Simulation summary

At the r2SCAN level, an O atom (bonded to 1 In, 1 Ga and 1 Zn; 3.67 Å from the defect) at an O vacancy holding one H (charge -1; as H on metal; the missing O was bonded to 1 In, 1 Ga and 1 Zn; nearest metals In at 1.7 Å, Ga at 1.8 Å, Zn at 2.1 Å, Zn at 2.8 Å and Ga at 3.1 Å) in InGaZnO4 quenched into the amorphous state at 3 K ps⁻¹ (remark: not checked against measurements; a learned potential made the glass; metals trap two of the electrons, and in HSE06 such forms are almost never as stable as charge +1; without the cell's charged background, about 0.2 eV higher per unit of positive charge; with the core hole its sign may differ) shows an initial-state O 1s core-level shift (CLS) from the mean O binding energy in the defect-free film of 0.19 eV and an O 1s BE shift (initial state only, same atom, defective minus pristine) of -0.09 eV.